Calculated properties

ordered SnS$_{0.5}$Se$_{0.5}$ (space group P2$_{1}$/m) was studied in PET-OMAD-S (machine-learned potential) (remark: doubtful: it includes the strain energy of another functional's geometry), where its formation enthalpy equals -0.5 eV per atom.
Ga replacing Si in NiCo$_{3}$Si$_{8}$ (space group Pm$\bar{3}$m) (1 in every 16 substituted) was studied in DFT-r2SCAN, where its mean density of states in a window of roughly ±0.4 eV centred on E$_{F}$ equals 0.303 states/eV per atom.
Vanadium replacing Ti (site 2 of 2) in TiO$_{2}$ (titanium dioxide) (space group Cmmm) (+3% biaxial strain in the (110) plane, 1/8 doping) was studied in DFT (LDA), where its energy of substitution equals 2.6 eV.
Within mBJ, ordered AlAs$_{0.2}$Sb$_{0.2}$P$_{0.6}$ (space group Pm) is found to have an electron band mass of 0.33 m0.
Within DFT-PBE, ordered InAl$_{0.5}$Ga$_{0.5}$O$_{3}$ (space group R3) is found to have a mass density of 6.367 g/cm^3, a mean NN distance of 1.974 angstrom, an average bond length from Al to its 6 closest atoms of 1.965 angstrom and an average bond length from Ga to its 6 closest atoms of 2.050 angstrom.
Within DFT-HSE06, a (100)-oriented surface of chalcostibite copper antimony disulfide (9.2 Å thin film) is found to have a VBM depth below vacuum of 5.2 eV. Experiment gives CuSbS2 (Pnma) an ionisation energy of 4.98 eV (surface cleaned in vacuo, no thermal treatment, Sb- and S-rich surface, XPS).
A (11$\bar{2}$0)-oriented surface of Mo$_{3}$CrC$_{2}$N$_{2}$ (space group P$\bar{3}$m1) (7.1 Å thin film) was studied in DFT (LDA) (remark: doubtful), where its calculated bandgap energy equals 0.0 eV.
Within DFT-PBEsol, AlPtMo$_{6}$ (space group Pm$\bar{3}$) is found to have a mean density of states in a window of roughly ±0.4 eV centred on E$_{F}$ of 0.657 states/eV per atom.
A (0001)-oriented surface of hcp titanium (6.9 Å thin film) was studied in DFT-PBEsol, where its mean NN distance equals 2.759 angstrom, its distance between the top and bottom atomic planes of the slab equals 4.385 angstrom and its smallest interatomic separation equals 2.759 angstrom.
Within DFT-r2SCAN, a (100)-oriented surface of Ni$_{4}$Pd$_{2}$Fe (space group C2/m) (8.5 Å thin film) is found to have a magnetic moment per atom of 1.0 μB/atom.
A (110)-oriented surface of thortveitite-type indium disilicate (10.4 Å thin film) was studied in PBE+D3(BJ) (remark: doubtful: it includes the strain energy of another functional's geometry), where its surface energy equals 1.0 J/m2.
Within DFT-PBE, a (100)-oriented surface of PtZrGe$_{2}$ (space group Pmn2$_{1}$) (4.1 Å thin film) is found to have an E$_{vac}$ − E$_{F}$ of 4.5 eV.
Within DFT-PBE, a (11$\bar{2}$0)-oriented surface of rhombohedral germanium telluride (16.9 Å thin film) is found to have a CBM depth below vacuum of 4.1 eV. As measured, GeTe (R3m) has an electron affinity of 4.2 eV (2e+20 carriers per cm³, from Al-Al2O3-GeTe junction, tunnelling).
Within SCAN, a neutral B-on-P antisite defect in B$_{6}$P (boron subphosphide) (space group R$\bar{3}$m) (simulation box of 28 atoms) (remark: doubtful: the moment doesn't fit the electron count, so bands are partly filled on this k-mesh) is found to have a net spin magnetisation per cell of 1.441 μB and a largest atomic spin magnetic moment of 0.092 μB.
Al substituting for Ga (4-fold site) in Ga4SnO8 (space group C2/m) (1 in 8) was studied in DFT-PBEsol, where its energy of substitution equals -2.7 eV.
A (001)-oriented surface of Cu$_{3}$Co$_{2}$ (space group Immm) (6.3 Å thin film) was studied in DFT (LDA), where its mean density of states in a window of roughly ±0.2 eV centred on E$_{F}$ equals 1.369 states/eV per atom, its spin polarization near the Fermi level equals -79.39 % and its largest atomic spin magnetic moment equals 1.695 μB.